Simulation summary

1. monoclinic ZrO2, V_O–N_O complex, charge +1, on the O site with 3 Zr at 2.05 to 2.16 Å and the O site with 4 Zr at 2.15 to 2.27 Å, atom: Zr with 5 O at 2.06 to 2.27 Å and 1 N at 2.08 Å, 2.1 Å from the defect: HSE06 ΔSCF on r2SCAN geometries (remark: such values missed their lab check, which had only other elements) Zr 3d core-level shift relative to the perfect crystal -0.31 eV
2. non-crystalline ZrO2 layer over a non-crystalline Al2O3 underlayer, Zr atom (bonded to 5 O at 2.04 to 2.48 Å; 2.5 Å from the defect's centre; 2.0 Å into the amorphous ZrO2 from the interface) at an O vacancy (charge 0; 3.1 Å into the amorphous ZrO2 from the interface) in a stack: HSE06 ΔSCF (remark: atoms' shifts narrowly missed their lab check; one small model of the interface; includes a wider rearrangement of the stack) EB(Zr 3d, with defect) − EB(Zr 3d, same atom without defect) -2.00 eV
3. Hf0.5Zr0.5O2 (orthorhombic, (100) orientation) on SiO2 (amorphous), Zr atom (bonded to 6 O at 1.97 to 2.25 Å; 2.4 Å from the defect's centre; 1.1 Å into the orthorhombic Hf0.5Zr0.5O2 from the interface) at an O vacancy (charge +2; 0.3 Å into the orthorhombic Hf0.5Zr0.5O2 from the interface) in a stack: HSE06 ΔSCF (remark: atoms' shifts narrowly missed their lab check; one small model of the interface; the alloy is an ordered stand-in; includes a wider rearrangement of the stack; atoms move off their sites; the defect has rebonded away from its first site) EB(Zr 3d, with defect) − EB(Zr 3d, same atom without defect) 0.35 eV
4. monoclinic HfZrO4 (No. 7), V_O–Al_Hf complex, polar orthorhombic phase, Hf and Zr in alternate (001) planes, charge +1, on the O site with 2 Hf at 2.04 to 2.13 Å and 1 Zr at 2.17 Å, atom: Zr with 6 O at 2.01 to 2.18 Å, 2.4 Å from the defect: HSE06 ΔSCF on r2SCAN geometries (remark: such values missed their lab check, which had only other elements) Zr 3d core-level shift relative to the perfect crystal 0.22 eV
5. non-crystalline ZrO2 layer over a non-crystalline SiO2 underlayer, Zr atom (bonded to 7 O at 2.01 to 2.40 Å; 3.0 Å into the amorphous ZrO2 from the interface) in a stack: HSE06 ΔSCF (remark: atoms' shifts narrowly missed their lab check; one small model of the interface) Zr 3d chemical shift from the average binding energy in the bulk-like region of the amorphous ZrO2 -0.17 eV